Tl2YSr in Fm-3m, no. 225 was studied in PBEsol, where its electron-phonon-coupling-weighted log-average phonon energy equals 7.2 meV, its defect-free London length λL equals 48 nm, its intrinsic coherence length ξ0 equals 1070 nm and its product λ⟨ω²⟩ of EPC constant and mean square phonon frequency equals 41 meV².
Ni4Ta3P4 in Pm, no. 6 was studied in r2SCAN, where its ρ_calc equals 10.12 g/cm^3, its signed distance to the hull of all other phases (positive above) equals 6 meV/atom, its atomization energy per atom equals 5.86 eV per atom and its density of states at the Fermi level equals 0.55 per eV per atom.
Within r2SCAN, AlZnTi in Imma, no. 74 is found to have a mean atomic volume of 15 Å³/atom.
Within r2SCAN, CrInS3 in R3c, no. 161 (remark: the magnetic order is undecided) is found to have a magnetic moment per atom of 0.6 μ_B/atom.
D019 ZrNi3 in P63/mmc was studied in phonons alone in r²SCAN, at 300 K, where its electron mean free path λ at 300 K (r2SCAN) equals 41.0 nm.
Within r²SCAN+rVV10, Mn2MgAs2 in P-3m1, no. 164 is found to have a ρ_calc of 4.90 g/cm^3, a signed distance to the hull of all other phases (positive above) of -10 meV/atom and an atomization energy per atom of 3.52 eV per atom.
Ga4In33Zn2Rh5 in P4, no. 75 (wavelength: 633, thickness: 10) was studied in r2SCAN, where its lowest principal plasma energy equals 2.15 eV, its ratio of the two largest principal plasma energies (smaller/larger) equals 1, its reflectance at 633 nm equals 73 %, its quasi-static Q_LSPR (−ε1/ε2) at 633 nm equals 0.70, its color coordinate L* equals 88 and its CIELAB a* equals 1.
RhCuO2 in P63/mmc, no. 194 (temperature: 300) was studied in Boltzmann equation in r²SCAN, where its orientationally averaged κ_lat at 300 K from r2SCAN equals 85.3 W/(m K).
MoMgF6 in R-3, no. 148 was studied in r²SCAN+U, where its E_form equals -3.2 eV per atom.
SnCsP in P63mc, no. 186 was studied in rev-vdW-DF2, where its ρ_calc equals 4.68 g/cm^3 and its signed distance to the hull of all other phases (positive above) equals 9 meV/atom.
WCoP in Pnma was studied in r2SCAN, where its magnetic moment per atom equals 0.0 μ_B/atom.
Li2HgAl in F-43m was studied in PBEsol, where its ρph(300 K) along the most conductive axis equals 7.06 μΩ cm, its ratio of the resistivity along the least conductive direction to that along the most conductive equals 1.00, its phonon contribution to the electrical resistivity at 77 K (Ziman formula) equals 0.97 μΩ cm, its phonon-limited (1/ρ)(dρ/dT) at T = 300 K equals 0.39 % per K, its electron mean free time in the Drude model at 300 K equals 14.1 fs and its plasma frequency (PBEsol) equals 7.00 eV.
Within r2SCAN, rhombohedral In2ZnS4 in R3m, no. 160 is found to have an E_form of -0.8 eV per atom.
Within r2SCAN, BaGa3Sn in I4mm is found to have a ρ_calc of 6.20 g/cm^3, a signed distance to the hull of all other phases (positive above) of 18 meV/atom, an atomization energy per atom of 3.23 eV per atom and a density of states at the Fermi level of 0.23 per eV per atom.
Within r²SCAN+rVV10, NiMgCaH4 in P213, no. 198 is found to have a ρ_calc of 2.85 g/cm^3, a signed distance to the hull of all other phases (positive above) of -22 meV/atom and an atomization energy per atom of 3.09 eV per atom.
Within r2SCAN, VLiCs2S4 in Fddd, no. 70 is found to have a ρ_calc of 3.00 g/cm^3 and an atomization energy per atom of 3.85 eV per atom.